DFT results

Within DFT (r2SCAN), LaAu₂Ge₂ (space group I4/mmm) is found to have a 450 nm reflectance of 52 %, a 550 nm reflectance of 54 %, a 633 nm reflectance of 51 % and a 650 nm reflectance of 51 %.

Y₃Ag₂Ga (space group P3̄m1) was studied in DFT (r2SCAN), where its 450 nm reflectance equals 42 %, its 550 nm reflectance equals 45 %, its 633 nm reflectance equals 47 % and its 650 nm reflectance equals 48 %.

LaAg7Zn5 (space group Imm2) was studied in DFT (r2SCAN), where its 450 nm reflectance equals 64 %, its 550 nm reflectance equals 72 %, its 633 nm reflectance equals 76 % and its 650 nm reflectance equals 76 %.

Within r²SCAN+rVV10, PtBi₅ (space group Cm) is found to have a 450 nm reflectance of 67 %, a 550 nm reflectance of 69 %, a 633 nm reflectance of 69 % and a 650 nm reflectance of 68 %.

Within DFT (r2SCAN), BaPtZn₂Ga (space group Imm2) is found to have a 450 nm reflectance of 55 %, a 550 nm reflectance of 68 %, a 633 nm reflectance of 68 % and a 650 nm reflectance of 68 %.

ZrTiBi (space group Cmcm) was studied in DFT (r2SCAN), where its 450 nm reflectance equals 47 %, its 550 nm reflectance equals 50 %, its 633 nm reflectance equals 51 % and its 650 nm reflectance equals 52 %.

Ca2RuIr3Ge4 (space group P-4m2) was studied in DFT (r2SCAN), where its 450 nm reflectance equals 53 %, its 550 nm reflectance equals 56 %, its 633 nm reflectance equals 55 % and its 650 nm reflectance equals 56 %.

YRu₄P₂ (space group P4₂/mnm) was studied in DFT (r2SCAN), where its 450 nm reflectance equals 55 %, its 550 nm reflectance equals 59 %, its 633 nm reflectance equals 62 % and its 650 nm reflectance equals 62 %.